Computed values

Within rSCAN, As incorporated on the Ge sublattice (As_Ge) (site 2 of 5) in ordered Sn0.125Ge0.875 (#38) (3.57% As) (remark: doubtful) is found to have an electronic density of states near the Fermi level (within about 0.4 eV) of 0.109 states/eV per atom.
Within PBEsol, P substituting for O (next to 1 Ir) in Ba2IrO4 (I4/mmm) (1 in 20) is found to have an electronic density of states near the Fermi level (within about 0.4 eV) of 0.493 states/eV per atom.
Within r²SCAN+D3(BJ), Al2Ba (#227) is found to have an electronic density of states near the Fermi level (within about 0.4 eV) of 0.465 states/eV per atom.
Within vdW-DF-C09, S incorporated on the I sublattice (S_I) (site 1 of 2) in Sc8P3I3 (#2) (1 in 6) is found to have an electronic density of states near the Fermi level (within about 0.4 eV) of 0.713 states/eV per atom.
Within PBE, Cu incorporated on the Co sublattice (Cu_Co) in NiPd2Co (#123) (25% Cu) is found to have an electronic density of states near the Fermi level (within about 0.4 eV) of 1.292 states/eV per atom, a spin polarization ratio near the Fermi energy of -67.28 %, a total spin moment per cell of 11.88 μB and a largest on-site spin moment of 2.124 μB.
As substituting for Te (next to 3 Sn) in ZrSn3Te8 (R-3m) (6.25% As) was studied in PBEsol, where its electronic density of states near the Fermi level (within about 0.4 eV) equals 0.583 states/eV per atom.
PtRu2 (#155) was studied in rSCAN, where its electronic density of states near the Fermi level (within about 0.4 eV) equals 1.126 states/eV per atom.
A neutral Li interstitial (Li_i) in WNbTe4 (#187) (24-atom cell) was studied in r²SCAN+rVV10 (remark: doubtful), where its electronic density of states near the Fermi level (within about 0.4 eV) equals 0.296 states/eV per atom.